First-principles data

Crystal & System & Theory & Remark & Energy relative to AbC AbbA stacking [meV per unit cell] & Interlayer spacing d (between the facing atomic planes) [Å] & Δφ (electrostatic potential in vacuum, above minus below) [mV] \\
\hline
bilayer of GaSe-type GaInS2 (S-Ga-In-S from the bottom) on PtSe2 with its upper layer shifted 1/6 of the cell's long diagonal from AbC CaaC stacking & sites lettered from the bottom, anions in capitals, strained to a common lattice, AbC AbbA is at 1/3 & r²SCAN+rVV10 & not checked against measurements & 51.40 & 3.538 & -329.3 \\
bilayer of GaSe-type GaInS2 (S-Ga-In-S from the bottom) on HfSe2 with its upper layer shifted 5/6 of the cell's long diagonal from AbC CaaC stacking & sites lettered from the bottom, anions in capitals, strained to a common lattice, AbC AbbA is at 1/3 & r²SCAN+rVV10 & not checked against measurements & 52.07 & 3.518 & -317.6 \\